Crystal & Symmetry & System & Theory & Calculated band gap [eV] \\
\hline
Cd$_{5}$Hg$_{2}$STe$_{6}$ & Cm & +1.2% biaxial strain in the (001) plane & GW (G₀W₀@r2SCAN) & 0.95 \\
Hf4B2GeZn & P-6m2 & on the lattice of Hf4C2GeZn & WC & 0.00 \\